Simulation summary

formula & case & method & remark & O K-edge onset energy (σ = 0.25 Mb) [eV] & O K-edge absorption centroid position in the 528–548 eV window [eV] & position of the 1st of 2 absorption peaks at the O K edge [eV] & O K-edge photoabsorption peak location (no. 2 of 2) [eV] \\
\hline
low-density amorphous InGaZnO4 (4.75 g/cm³) & O atom (neighbours Ga at 1.81 Å (which has 4 O), Ga at 1.89 Å (4 O), Zn at 2.04 Å (4 O)), defect-free, melt-quenched sample 4, broadened by 1 eV, energy scale aligned to the experimental peak of ZnO & r²SCAN with half a core hole & such values missed their lab check; a learned potential made the glass & 532.35 & 538.96 & 534.7 & 536.6 \\